DFT results

Fe₇Cu₂ [Fmmm] | r2SCAN (remark: the magnetic order is undecided) | largest atomic moment 2.84 μB | magnetisation 0.00 T | size of the spin polarisation at Fermi level 0.00 % | lead of parallel spins over the best other order -2 meV per magnetic atom
Na₃Mg₄Au₃Sb₂O₁₂ [C2/m] | r2SCAN+U, scaled to measurement | energy of Mn²⁺'s emission from r2SCAN+U 1.58 eV
Ag₂ZnBe₃Al₂Te₈ [P1], carriers: holes | HSE06 with spin-orbit coupling where it matters, at 300 K | density-of-states mass of the holes in HSE06 0.46 mₑ
LiAlC (011) surface [Pnma] | r2SCAN | surface energy 1.1 J/m²